Q: What does r2SCAN+rVV10 shifted to the HSE06 gap give for (HBr)(Br<sub>2</sub>) in P-1?
A: The Abbe number V<sub>d</sub> is 9.8.